Simulation summary

compound; symmetry; system; functional; remark; result
Zn3Cd4MgO8; Pm; uniaxial strain ε = -1.2% along [001]; DFT-PBEsol; -; "strain energy 0.507 meV atom⁻¹; σ_uniaxial (tensile > 0) -0.906 GPa"
Hg4CdS5; I-4m2; uniaxial strain ε = +4.5% along [110]; PET-OMat-S (machine-learned potential); -; "strain energy 4.688 meV atom⁻¹; σ_uniaxial (tensile > 0) 1.251 GPa"
Ag3Li; P63/mmc; (0001) biaxial strain, ε = +3%; LDA (VWN); doubtful: it includes the strain energy of another functional's geometry; strain energy 23.30 meV atom⁻¹
GaFeMo; I4mm; uniaxial strain ε = +1.2% along [001]; SevenNet-0 (machine-learned potential); doubtful: it relaxed to a cell whose proportions differ from the given one's by over 8%; "strain energy 0.440 meV atom⁻¹; σ_uniaxial (tensile > 0) 0.862 GPa"
NbLaBa2O6; C2/m; (001) biaxial strain, ε = -1.2%; DFT-PBE; -; "strain energy 2.485 meV atom⁻¹; mean in-plane stress (negative in compression) -2.043 GPa"
phenacite-type germanium nitride; -; (0001) biaxial strain, ε = +1%; PET-OMAD-S (machine-learned potential); -; "strain energy 3.074 meV atom⁻¹; mean in-plane stress (negative in compression) 3.921 GPa"
alpha-cristobalite SiO2; P41212; -1.2% biaxial strain in the (001) plane; non-SCC DFTB (tight binding); -; "strain energy 0.879 meV atom⁻¹; mean in-plane stress (negative in compression) -0.866 GPa"
AlGaP2; Pmc21; [010]–[001] shear strain: +1.12%; MACE-MPA-0 (machine-learned potential); -; "strain energy 0.296 meV atom⁻¹; σ_shear 0.403 GPa"
MoSi2-type AlAu2; -; uniaxial strain ε = -1% along [001]; EAM (force field); -; "strain energy 0.212 meV atom⁻¹; σ_uniaxial (tensile > 0) -0.423 GPa"
rock-salt scandium antimonide; -; uniaxial strain ε = -2% along [001]; SevenNet-0 (machine-learned potential); -; "strain energy 2.964 meV atom⁻¹; σ_uniaxial (tensile > 0) -1.917 GPa"
Hg3CdBr8; P-42m; (001) biaxial strain, ε = +1%; PET-OMAD-S+D3(BJ) (machine-learned potential); -; "strain energy 0.274 meV atom⁻¹; mean in-plane stress (negative in compression) 0.153 GPa"
cubic barium zirconate; Pm-3m; (001) biaxial strain, ε = -2.25%; CHGNet 0.3.0+D3(BJ) (machine-learned potential); -; "strain energy 16.35 meV atom⁻¹; mean in-plane stress (negative in compression) -8.039 GPa"
rutile GeO2; P42/mnm; -2% biaxial strain in the (001) plane; DFT-PBEsol; doubtful; strain energy 10.10 meV atom⁻¹
Al2LaB; P6222; uniaxial strain ε = +2% along [11-20]; PET-OMAD-S (machine-learned potential); -; "strain energy 2.917 meV atom⁻¹; σ_uniaxial (tensile > 0) 2.508 GPa"
Si5GeN8; Pm; (001) biaxial strain, ε = +2%; PET-OMat-S (machine-learned potential); -; "strain energy 11.34 meV atom⁻¹; mean in-plane stress (negative in compression) 8.083 GPa"
MgLi7; P-6m2; (0001) biaxial strain, ε = +2.4%; MEAM (force field); -; "strain energy 2.290 meV atom⁻¹; mean in-plane stress (negative in compression) 0.728 GPa"
HgZnAu2Ca3Sr3; Amm2; (001) biaxial strain, ε = +2.4%; DFT-PBEsol; -; "strain energy 5.989 meV atom⁻¹; mean in-plane stress (negative in compression) 1.278 GPa"
Al9Nb3Ti4; P4/mmm; (001) biaxial strain, ε = -1%; PET-OMAD-S (machine-learned potential); -; "strain energy 1.784 meV atom⁻¹; mean in-plane stress (negative in compression) -1.541 GPa"
4H-silicon carbide; P63mc; (0001) biaxial strain, ε = -1%; PET-OMAD-S (machine-learned potential); -; "strain energy 3.789 meV atom⁻¹; mean in-plane stress (negative in compression) -5.961 GPa"
aluminum nitride; Fm-3m; (110) biaxial strain, ε = -4.5%; LAK; -; "strain energy 84.36 meV atom⁻¹; mean in-plane stress (negative in compression) -39.42 GPa"
NiZn2O3; P-3m1; (0001) biaxial strain, ε = -1%; rigid-ion Morse (force field); -; "strain energy 2.305 meV atom⁻¹; mean in-plane stress (negative in compression) -4.131 GPa"
Al7As4Sb3; R3m; (0001) biaxial strain, ε = -4.5%; rev-vdW-DF2; -; "strain energy 46.96 meV atom⁻¹; mean in-plane stress (negative in compression) -6.795 GPa"
AlB7N8; Cmm2; uniaxial strain ε = -1% along [100]; GFN1-xTB (tight binding); -; "strain energy 1.855 meV atom⁻¹; σ_uniaxial (tensile > 0) -5.843 GPa"
MoW4; Fmmm; (100) biaxial strain, ε = -1.5%; EAM (force field); -; "strain energy 12.48 meV atom⁻¹; mean in-plane stress (negative in compression) -8.443 GPa"
strontium aluminum niobate; P4/mmm; (001) biaxial strain, ε = -0.8%; CHGNet 0.3.0+D3(BJ) (machine-learned potential); -; "strain energy 1.931 meV atom⁻¹; mean in-plane stress (negative in compression) -3.184 GPa"
zinc-blende InP; F-43m; +2.4% biaxial strain in the (110) plane; PET-MAD-S 1.6 (machine-learned potential); -; "strain energy 11.26 meV atom⁻¹; mean in-plane stress (negative in compression) 2.888 GPa"
GeSi9; R3m; (0001) biaxial strain, ε = -0.75%; GFN1-xTB (tight binding); -; "strain energy 1.407 meV atom⁻¹; mean in-plane stress (negative in compression) -1.374 GPa"
zinc sulfide; P63mc; uniaxial strain ε = +0.75% along [0001]; Stillinger-Weber (force field); -; "strain energy 0.216 meV atom⁻¹; σ_uniaxial (tensile > 0) 0.469 GPa"
SnSi5C6; P3m1; uniaxial strain ε = -4.5% along [0001]; GFN1-xTB (tight binding); -; "strain energy 30.73 meV atom⁻¹; σ_uniaxial (tensile > 0) -19.05 GPa"
Ti2LiNaO4; C2/m; (001) biaxial strain, ε = +2%; MACE-MPA-0 (machine-learned potential); -; "strain energy 6.496 meV atom⁻¹; mean in-plane stress (negative in compression) 4.877 GPa"
Ge2SSe; -; nanosheet, +1.2% equibiaxial in-plane strain; PET-MAD-S 1.6 (machine-learned potential); doubtful: it relaxed to a cell whose proportions differ from the given one's by over 8%; "strain energy 1.551 meV atom⁻¹; avg. in-plane σ2D (tension > 0) 0.485 N/m"
Bi3SbSe6; -; nanosheet, uniaxially strained in-plane by -1%, normal to a shortest lattice vector; MACE-MPA-0+D3(BJ) (machine-learned potential); -; "strain energy 0.413 meV atom⁻¹; σ2D (uniaxial, tensile positive) -0.447 N/m"